Simulation summary

compound & space group & case & method & remark & result & lab value \\
\hline
zinc-blende InSb & - & -1% uniaxial deformation along [110] & r2SCAN meta-GGA & - & strain energy 0.635 meV atom⁻¹; σ_uniaxial (tensile > 0) -0.595 GPa & - \\
A15 W3Si & Pm-3n & - & DFT (PBEsol) & - & mass density 16.37 g/cm³; mean nearest-neighbor separation 2.522 Å; lattice constant a 4.899 Å; mean interatomic distance between tungsten and its 14 nearest neighbouring atoms 2.847 Å & density 16.2 g/cm³ (X-ray), a = 4.91 Å (A15) \\
rhombohedral HgS₃SeZn₃ & #160 & - & r2SCAN meta-GGA & without LO-TO splitting & highest Γ-point phonon frequency 335 1/cm & - \\
trigonal Cd₂OS & #156 & P = 1 GPa & DFT-LDA & - & V/N 19.3 Å³/atom & - \\
cubic AlBa₂O₆W & #225 & - & SG4 & - & V/N 12.3 Å³/atom & - \\
MoSn2S6 & R-3 & - & r2SCAN+rVV10 & - & bulk modulus B_0 39 GPa & - \\
CdSnSe2 & P4/mmm & on the lattice of CdPbSe2 & HSE06 hybrid DFT & - & average DOS within approximately ±0.2 eV of the Fermi level 0.159 states/eV per atom; Fermi velocity averaged over the Fermi surface 6.438 10⁵ m/s & - \\
trigonal CGe₄Si & #156 & +1.5% uniaxial deformation along [11̄00] & DFT-LDA & - & lowest q = 0 optical phonon frequency ν_opt (minus sign if imaginary) 67.72 1/cm & - \\